{"formula": "rhombohedral V2Se3", "sg": "No. 167", "xc": "LDA", "remark": "not the ground state; doubtful", "N(E) within ~0.2 eV of EF [states/eV per atom]": 0.844}
{"formula": "trigonal NbPt2Se3Te3", "sg": "No. 156", "xc": "HSE06+D3(BJ)", "N(E) within ~0.2 eV of EF [states/eV per atom]": 0.292}
{"formula": "orthorhombic Sb4GaP4As", "sg": "No. 44", "xc": "r2SCAN+SOC", "N(E) within ~0.2 eV of EF [states/eV per atom]": 0.311}
{"formula": "V2O", "sg": "P-3m1", "xc": "HSE06", "N(E) within ~0.2 eV of EF [states/eV per atom]": 0.441, "average band velocity magnitude at EF [10⁵ m/s]": 3.468}
{"formula": "hexagonal ordered Ti2In0.5Al0.5C", "sg": "No. 187", "xc": "AM05", "N(E) within ~0.2 eV of EF [states/eV per atom]": 0.320}
{"formula": "TaIr5", "sg": "C2/m", "case": "on the lattice of TaPt5", "xc": "optB86b-vdW", "N(E) within ~0.2 eV of EF [states/eV per atom]": 0.954}
{"formula": "tetragonal NbGa3", "sg": "No. 139", "case": "+1.6% [001] uniaxial strain", "xc": "LDA", "N(E) within ~0.2 eV of EF [states/eV per atom]": 0.176, "average band velocity magnitude at EF [10⁵ m/s]": 3.434}
{"formula": "hexagonal TiC", "sg": "No. 187", "xc": "r²SCAN", "N(E) within ~0.2 eV of EF [states/eV per atom]": 0.177, "average band velocity magnitude at EF [10⁵ m/s]": 2.857}
{"formula": "orthorhombic Ni2Te", "sg": "No. 63", "case": "biaxially strained by +1.5% in the (010) plane, cell otherwise fixed", "xc": "HSE06", "N(E) within ~0.2 eV of EF [states/eV per atom]": 0.523}
{"formula": "orthorhombic NiZnSi", "sg": "No. 47", "case": "lattice fixed to that of NiZnGa", "xc": "PBEsol", "N(E) within ~0.2 eV of EF [states/eV per atom]": 0.464, "average band velocity magnitude at EF [10⁵ m/s]": 6.110, "maximum spin magnetic moment on a single atom [μ_B]": 0.000}
{"formula": "tetragonal TiW3", "sg": "No. 123", "xc": "AM05+SOC", "N(E) within ~0.2 eV of EF [states/eV per atom]": 0.762, "average band velocity magnitude at EF [10⁵ m/s]": 5.252}
{"formula": "hexagonal ScPt2Al", "sg": "No. 194", "xc": "LDA", "N(E) within ~0.2 eV of EF [states/eV per atom]": 0.597}